First-principles data

Crystal & Space group & System & Functional & Migration energy for three-dimensional diffusion [eV] \\
\hline
Ag2FeSnS4 & I-42m & Ag migration by the vacancy mechanism, charge: 1, path: the easiest that leads in all three directions & r²SCAN on a learned potential's paths & 1.40 \\